Within transition-state theory on r²SCAN+rVV10, the reaction butanal → C4H8O(CH3)* (in which the surface's Si-C bond parts, with what it took from the surface in brackets) on SiOCH model surface of methylated a-SiO₂ (2.8 Si-CH₃/nm², 1.4 OH/nm²) (1.45 nm² supercell, gas pressure 10 Pa) (remark: this method missed its lab check on sticking probabilities; one patch of a glass that a learned potential made; the slab may have a lower form; with estimated vibrations) is found to have a log10 of the net rate per site in s⁻¹, ignoring competing reactions (150 °C) of -23.7, a log10 of the net rate per site in s⁻¹, ignoring competing reactions (250 °C) of -19.4, a log10 of the net rate per site in s⁻¹, ignoring competing reactions (350 °C) of -16.4 and a log10 of the net rate per site in s⁻¹, ignoring competing reactions (450 °C) of -14.2.

The reaction [C2H5S]* + HfCl4 → Cl* + [C2H5S]HfCl3 at a full inhibitor layer of diethyl disulfide (bound by Et2S2 → 2 C2H5S*; 2.5 per nm²) on bare Ru(0001) (1.57 nm² cell, gas at 10 Pa) was studied in transition-state theory on r²SCAN+rVV10 (remark: not checked against measurements; no saddle was found; the products lie above the transition state; with estimated vibrations), where its log10 of the net rate per site in s⁻¹, ignoring competing reactions (150 °C) equals -9.1, its log10 of the net rate per site in s⁻¹, ignoring competing reactions (250 °C) equals -6.2 and its log10 of the net rate per site in s⁻¹, ignoring competing reactions (350 °C) equals -4.3.